Calculated properties

formula	symmetry	case	method	remark	result
solid C9H27Ge3P (SMILES [CH3][Ge]([CH3])([CH3])[P]([Ge]([CH3])([CH3])[CH3])[Ge]([CH3])([CH3])[CH3])	-	molecular crystal, space group P21/c, 4 formula units per primitive cell, hypothetical packing copied from the Si analogue	r2SCAN+rVV10//rev-vdW-DF2	the same calculation in rev-vdW-DF2 missed its lab check on differences between like compounds	static energy of sublimation ΔE_sub, phonons and molecular vibrations excluded 90.6 kJ/mol; ΔH_sub(298 K) estimated as ΔE_static − 2RT 85.6 kJ/mol
the gas-phase dissociative electron attachment e⁻ + SiCl3(StBu) → SiCl3 + StBu⁻	-	-	B2GP-PLYP-D3(BJ)//ωB97X-D3(BJ)	not checked against measurements	thermochemical threshold at 0 K 1.74 eV
SiClI_ads → SiCl_ads + I_ads on silicon-terminated TiSi2(111) with the C54 structure	-	-	RPBE//rev-vdW-DF2	-	activation barrier relative to the adsorbed reactant 0.55 eV
polar orthorhombic (Pca21) ZrO2	-	(001) film at +2% biaxial strain, uniform polarization reversal with the polar and spacer layers swapping roles	HSE06 on r2SCAN+rVV10 geometries	not checked against measurements	transition-state energy for polarization switching, relative to the initial polar state 40.6 meV per formula unit
a-Si2N2O (NH2: 1.7 nm⁻², OH: 3.4 nm⁻², NH: 3.4 nm⁻²)	-	reaction N-H* + Ge2H6 → N-GeH3* + GeH4, in-plane cell area 1.18 nm²	rev-vdW-DF2//r2SCAN+rVV10	not checked against measurements; its edge-sharing tetrahedra may be unusually reactive; one patch of a glass that a learned potential made; the slab has a lower form	reaction energy from the separated reactants to the adsorbed products -0.06 eV; ΔE_rxn (separated reactants → separated products) 0.21 eV; desorption energy E_des of the gas-phase product 0.27 eV
the gas-phase dissociative electron attachment e⁻ + TaCl2(NMe2) → TaCl(NMe2)⁻ + Cl	-	-	ωB97M-V//ωB97X-D3(BJ)	not checked against measurements; a ground state's spin is unsure; spin-contaminated	thermochemical threshold at 0 K 4.13 eV
a-SiO2 (4.1 OH/nm²)	-	TiI4 adsorbed, in-plane cell area 1.45 nm²	transition-state theory on optB88-vdW//r2SCAN+rVV10	not checked against measurements; one patch of a glass that a learned potential made; the slab has a lower form	Arrhenius E_des for intact molecular desorption at 250 °C 0.74 eV; decadic logarithm of the molecular desorption rate constant in s⁻¹ at 150 °C 9.4; decadic logarithm of the molecular desorption rate constant in s⁻¹ at 250 °C 11.1; decadic logarithm of the molecular desorption rate constant in s⁻¹ at 350 °C 12.3; decadic logarithm of the molecular desorption rate constant in s⁻¹ at 450 °C 13.1
an isolated pair of neutral Cl and Ge atoms	-	lowest electronic state found, spin-unrestricted	scalar-relativistic r2SCAN	-	net unpaired electron count at an internuclear distance of 1.8 Å 1; net unpaired electron count at an internuclear distance of 2 Å 1
amorphous InGaO_x (In/Ga = 1/2)	-	O atom (bonded to 2 In and 2 Ga at 1.92 to 2.23 Å), pristine, quenched model 2	DFT (r2SCAN)	such values missed their lab check; a learned potential made the glass	C_Q(¹⁷O) 1.47 MHz; quadrupolar asymmetry parameter ηQ 0.58
SiCl3F/IrSi(011), Si-terminated, axes b < a < c	-	-	RPBE//rev-vdW-DF2	the same calculation in rev-vdW-DF2 missed its lab check	adsorbate binding energy (negative = attractive) 0.26 eV; E_form using HF, SiH4, HCl and H2 gases as references -2.95 eV
gas-phase reaction W((CH3)3CN)2(N(CH3)2)2 → W((CH3)3CN)2(N(CH3)2) + N(CH3)2	-	-	ωB97M(2)//PBE0-D3(BJ)	not checked against measurements	ΔH_rxn at 298 K 359.9 kJ/mol
Ta(NMe2)5 adsorbed on TiN(111), with a full layer of O in the places of the next N, and H on one O in three	-	coverage 0.62 per nm², intact	r2SCAN+rVV10	not checked against measurements; an idealized termination; at best metastable, as a reacted form is lower in r2SCAN+rVV10	electronic adsorption energy ΔE_ads, exothermic negative -1.00 eV
aqueous cleavage of the In-O bond of In(OH)2(H2O)-OSn(OH)3 (a cluster model of an oxide of In, Ga, Zn or Sn, such as IGZO or ITO) by H2O2 (keeping its O-O bond)	-	pathway with the entering group first bound to the metal, at 1 M etchant with 3 more explicit waters	r2SCAN-D4/SMD//B3LYP-D4	this method missed its lab check; includes the metal's uptake of water; the metal may hold too few waters; forms with a further bridge, which can be much lower, were left out	Gibbs free energy of the reactant complex relative to the separated reactants at 25 °C -76.3 kJ/mol; first transition-state free energy referenced to the reactants at infinite separation (indium–oxygen bond formation, 25 °C) -69.3 kJ/mol; ΔG for forming the first intermediate, with the bond unbroken and a new non-water ligand on the metal, from the separate reactants at 25 °C -85.1 kJ/mol; free energy at 25 °C of the second activated complex (2 hydrogen transfers) relative to the sum of the individual reactant free energies -86.1 kJ/mol; relative Gibbs energy ΔG of INT2 (bond uncleaved, incoming non-water group bound to the metal, 25 °C, separated reactants as zero) -88.5 kJ/mol; ΔG(TS3, In–O cleavage) vs. separated reactants at 25 °C -53.4 kJ/mol
SiHCH2CHCH2* dissociation into CH2CHCH2* and SiH* on the Co/Si-terminated CoSi(100) surface	-	-	harmonic transition-state theory on rev-vdW-DF2	this method missed its lab check on barriers	log10(kf/s⁻¹) at 200 °C 1.9; log10(kf/s⁻¹) at 300 °C 3.8; log10(kf/s⁻¹) at 400 °C 5.1; base-10 logarithm of the per-site reverse rate constant in s⁻¹ at 300 °C and unit coverages 5.9
Al3Y	P63/mmc	aluminum vacancy	RPBE	the same calculation in r2SCAN missed its lab check on diffusion in compounds	activation energy for migration within the ab plane 1.80 eV; activation enthalpy of diffusion perpendicular to c, ΔHf + ΔHm, at stoichiometry and 300 °C 3.24 eV; migration barrier along c 0.78 eV; c-axis diffusion activation energy Q, E_f + Em, stoichiometric composition at 300 °C 2.22 eV
Zr5Sn3	P63/mcm	structure optimized with r2SCAN	r2SCAN + SOC + Boltzmann transport with a constant mean free path	the same calculation in r2SCAN missed its lab check	effective carrier density derived from the magnitude of the averaged Hall coefficient at 295 K 2.28 ×10²² cm⁻³; μ_Hall/ℓ (T = 295 K, MFP ℓ in nm) 0.936 cm²/(V s)